Calculated properties

SrPuF5 (C2/c)
functional: r2SCAN+U
computed least direct gap: 1.95 eV
computed band gap with spin-orbit coupling: 1.69 eV

BiCd2O2(AsO4) (Cmc21, no. 36)
functional: DFT (r2SCAN)
elastic constant (C44): 29.4 GPa
elastic constant (C55): 30.6 GPa
elastic constant (C66): 9.8 GPa

Fe4Ni7Pt (P-1, no. 2)
functional: DFT (r2SCAN)
computed band gap: 0.00 eV

Rh3BSb (P-1, no. 2)
functional: DFT (r2SCAN)
resistivity times mean free path along worst axis: 40.9 ×10⁻¹⁶ Ω m²

C8H22MnSi2 (P-1, no. 2)
functional: r2SCAN+rVV10
mean Bader basin volume (Mn): 13.5 Å³
mean Bader basin volume (Si): 4.5 Å³
mean Bader basin volume (C): 14.1 Å³
mean Bader basin volume (H): 6.8 Å³

TlScSnCl6 (P312)
functional: r2SCAN+rVV10
field gradient Vzz (Tl): 0.23 ×10²¹ V/m²
field gradient's asymmetry (Tl): 0.00
field gradient Vzz (Sc): -0.135 ×10²¹ V/m²
field gradient's asymmetry (Sc): 0.00
quadrupole coupling size (Sc): 0.718 MHz
highest NQR line (Sc): 0.154 MHz

RbLi2VS4 (Ama2)
functional: r2SCAN + spin-orbit coupling
valence spin splitting: 0.00 meV
conduction spin splitting: 0.00 meV

Sc8NSe3S3 (R-3m, no. 166)
functional: DFT (r2SCAN)
width of hyperbolic range: 0.00 eV
mean interband ε2 from 800 to 2500 nm: 33

Fe3Sb(PO4)6 (R3, no. 146)
functional: hybrid DFT (HSE06)
computed band gap: 0.00 eV

ZnH4C4O4 (C2, no. 5)
functional: DFT (r2SCAN)
elastic constant (C11): 59.2 GPa
elastic constant (C12): 23.8 GPa
elastic constant (C13): 27.5 GPa
elastic constant (C22): 19.7 GPa
elastic constant (C23): 12.6 GPa
elastic constant (C33): 44.5 GPa

SrPd2Au4 (I4/mmm, no. 139)
functional: DFT (r2SCAN)
colour CIELAB (L*): 78
colour CIELAB (a*): 4
colour CIELAB (b*): 4
colour CIELAB (C*): 6

LaPdCrO6 (P-31c, no. 163)
functional: DFT (r2SCAN)
nearest neighbours (Cr–O): 1.86 Å
nearest neighbours (Pd–O): 1.97 Å
nearest neighbours (La–O): 2.44 Å

CsPbF5 (Imma, no. 74)
functional: r2SCAN shifted to the HSE06 gap
refractive index at long wavelengths: 1.49
electronic permittivity: 2.23
refractive index at 589 nm: 1.51
birefringence at long wavelengths: 0.046
birefringence at 589 nm: 0.050
Abbe number: 42

Y3Ir2PdIn3 (P-62m, no. 189)
functional: DFT (r2SCAN)
plasma frequency: 3.86 eV
rms Fermi velocity: 4.46 ×10⁵ m/s
resistivity times mean free path: 16.6 ×10⁻¹⁶ Ω m²
lowest plasma frequency: 3.05 eV
highest plasma frequency: 5.11 eV
resistivity times mean free path along best axis: 9.81 ×10⁻¹⁶ Ω m²

Pd9Te4 (P21/c)
functional: DFT (r2SCAN)
width of hyperbolic range: 0.00 eV
mean interband ε2 from 800 to 2500 nm: 50

LaMnPoO6 (C2/c, no. 15)
functional: r2SCAN+U
quadrupole coupling size (Mn): 31.5 MHz
highest NQR line (Mn): 9.32 MHz
field gradient Vzz (Po): 14.9 ×10²¹ V/m²
field gradient's asymmetry (Po): 0.12

Ca4Tl3Sn (P4/mmm)
functional: DFT (r2SCAN)
reflectance (450 nm): 48 %
reflectance (550 nm): 64 %
reflectance (633 nm): 77 %
reflectance (650 nm): 78 %